Computed values

r²SCAN run on Sc2MgC (space group R-3m) finished: theoretical density = 2.72 g cm⁻³, formation energy with respect to competing phases = -12 meV per atom, cohesive energy of the solid = 4.80 eV atom⁻¹, DOS at the Fermi level = 0.36 per eV per atom
r2SCAN+rVV10 run on Bi₄Ge₃O₁₂ (space group I-43d) finished: theoretical density = 7.22 g cm⁻³, formation energy with respect to competing phases = -8 meV per atom, cohesive energy of the solid = 4.63 eV atom⁻¹ [measured: density = 7.13 g/cm³ (undoped)]
r²SCAN run on La₂SiSb (space group Cmcm) finished: enthalpy of formation = -1.07 eV atom⁻¹
r²SCAN run on LuSc2N (space group P63/mmc) finished: theoretical density = 6.12 g cm⁻³, formation energy with respect to competing phases = 78 meV per atom, cohesive energy of the solid = 5.31 eV atom⁻¹, DOS at the Fermi level = 0.53 per eV per atom
r2SCAN+rVV10 run on CsSc₃S₅ (space group C2/m), (1 0 -1) facet finished: E_surf = 0.62 J/m²
r²SCAN run on CuZn₆Be₈InS₁₆ (space group R3m) finished: enthalpy of formation = -0.98 eV atom⁻¹
r²SCAN run on Sc₂Pt₅Al (space group Pbam), (0 4 1) facet finished: E_surf = 1.42 J/m²
r2SCAN+U run on NiS₂O₇ (space group P2₁) finished: theoretical density = 3.02 g cm⁻³, formation energy with respect to competing phases = -46 meV per atom
r²SCAN run on Ti₄Os₇IrSi₄ (space group P-43m) finished: mean atomic volume = 13.5 Å³/atom
r2SCAN+rVV10 run on KHf₄N₅ (space group R-3m) finished: dominant facet family's share of the equilibrium crystal shape (ECS) area = 47 %, elongation of the equilibrium morphology = 1, Wulff shape sphericity Ψ = 0.75, E_f of a 5 nm nanoparticle = -1.636 eV atom⁻¹
G0W0@r2SCAN run on BaAlON (space group Cmce) finished: calculated E_g^G₀W₀ = 3.60 eV
HSE run on Hg₂ZnBr₂Cl₂ (space group C2) finished: calculated electronic band gap = 3.50 eV
r²SCAN run on Y₃CBi (space group Cmmm), (1 1 0) facet finished: work function Φ = 3.07 eV
HSE run on Al₂AsP (space group Pna2₁) finished: calculated direct band gap = 2.52 eV, calculated band gap with SOC = 2.45 eV
the study of a defect in DD-RSH-CAM (with r2SCAN's lattice and size correction) run on Li₇TaO₆ (space group R3), Hf incorporated on the Ta sublattice (Hf_Ta) finished: E_C − E_D (DD-RSH-CAM) = 5.73 eV, E_A − E_VBM of the defect (DD-RSH-CAM) = 2.64 eV, distance of the deepest charge transition level from the closer band edge, calculated with DD-RSH-CAM = 2.64 eV
r2SCAN+rVV10 run on In13Ge2B2As15S64 (space group P1) finished: formation energy with respect to competing phases = 94 meV per atom, cohesive energy of the solid = 3.39 eV atom⁻¹
optB86b-vdW run on Hf₃Se₂ (space group I4/mmm) finished: mean atomic volume = 20.9 Å³/atom
r²SCAN run on ScCu₁₄Al (space group Amm2), (1 0 0) facet finished: ΔE_ads of undissociated NH₃ at the r²SCAN level = -1.28 eV
r²SCAN run on Ca₇TiN₆ (space group Ibam) finished: shear modulus G = 49 GPa, Young's modulus = 125 GPa
r2SCAN+U+rVV10 run on Fe6O7 (space group C2) finished: mean atomic volume = 10.8 Å³/atom
r²SCAN run on HfPt6Ag (space group R-3m) finished: net spin moment = 0.00 μ_B/atom
HSEsol run on MgZnGeSeBrCl₃ (space group P3m1) finished: calculated direct band gap = 3.18 eV, calculated band gap with SOC = 2.83 eV, theoretical density = 3.53 g cm⁻³, formation energy with respect to competing phases = 47 meV per atom
r²SCAN run on VReSi₄ (space group Cmmm) finished: theoretical density = 7.64 g cm⁻³, formation energy with respect to competing phases = -11 meV per atom, cohesive energy of the solid = 5.58 eV atom⁻¹, DOS at the Fermi level = 0.10 per eV per atom
r2SCAN+rVV10 run on Ba₃ScRuAsO₄ (space group P4/nmm), (0 0 1) facet finished: work function Φ = 1.08 eV
r²SCAN run on Cu19As2 (space group P-3) finished: mean atomic volume = 11.9 Å³/atom
r2SCAN+rVV10 run on W₅NiSi₁₀P₂₀ (space group Cmc2₁) finished: mean atomic volume = 18.1 Å³/atom
r²SCAN run on Sc2ZrN3 (space group P-3m1) finished: enthalpy of formation = -2.13 eV atom⁻¹
r2SCAN+rVV10 run on U(HPO₃)₂ (space group P-3m1) finished: enthalpy of formation = -2.27 eV atom⁻¹
r²SCAN run on Co₂Ni₃Te (space group P6₃/m) finished: net spin moment = 0.89 μ_B/atom
r2SCAN+rVV10 run on CsCl-type LaTl (space group Pm-3m), (1 1 1) facet finished: E_surf = 1.00 J/m²
r2SCAN+rVV10 run on half-Heusler ScNiSb finished: mean atomic volume = 18.5 Å³/atom
RPBE against the same mixture relaxed again run on SnSO₄ (space group Pnma), compare: mixture finished: RPBE reaction energy for formation from the competing phases = -62 meV per atom